Calculated properties

tetragonal MoW<sub>2</sub>V<sub>5</sub> (I4/mmm, No. 139) | r²SCAN | density of states at the Fermi level with spin-orbit coupling 1.07 per eV per atom
orthorhombic SnNi<sub>5</sub>Y<sub>12</sub> (Immm, No. 71) | r²SCAN | density of states at the Fermi level with spin-orbit coupling 0.89 per eV per atom
hexagonal CuPtY (P-6m2, No. 187) | r²SCAN | density of states at the Fermi level with spin-orbit coupling 0.60 per eV per atom | cohesive energy with SOC 5.16 eV/atom
cubic Pt<sub>2</sub>NiSe<sub>4</sub> (Fd-3m, No. 227) | r²SCAN | density of states at the Fermi level with spin-orbit coupling 0.24 per eV per atom
orthorhombic La<sub>3</sub>Sb<sub>2</sub>As (Immm, No. 71) | r2SCAN+rVV10 | density of states at the Fermi level with spin-orbit coupling 0.09 per eV per atom
MnTa4S10 (R3m) | r2SCAN+rVV10 | density of states at the Fermi level with spin-orbit coupling 0.41 per eV per atom | cohesive energy with SOC 5.46 eV/atom
monoclinic Au<sub>2</sub>Cr (C2/m, No. 12) | r²SCAN | density of states at the Fermi level with spin-orbit coupling 0.39 per eV per atom
hexagonal Sn<sub>2</sub>Rh<sub>4</sub>YLa (P-6m2, No. 187) | r²SCAN | density of states at the Fermi level with spin-orbit coupling 0.52 per eV per atom
triclinic AgSb (P-1, No. 2) | r²SCAN | density of states at the Fermi level with spin-orbit coupling 0.33 per eV per atom
orthorhombic AgIr<sub>4</sub>La<sub>6</sub> (Cmcm, No. 63) | r²SCAN | density of states at the Fermi level with spin-orbit coupling 0.55 per eV per atom
YPt3Ga2 (P6/mmm) | r²SCAN | density of states at the Fermi level with spin-orbit coupling 0.31 per eV per atom
rhombohedral Sn<sub>2</sub>In<sub>3</sub>AuS<sub>8</sub> (R3m, No. 160) | r²SCAN | density of states at the Fermi level with spin-orbit coupling 0.06 per eV per atom